{"compound": "gaseous ZrCl4(PH3)⁺", "system": "doublet, cation of: tetrachloro(phosphine)zirconium", "method": "ωB97X-D3(BJ)", "largest Cl-Zr-P angle [degrees]": 172}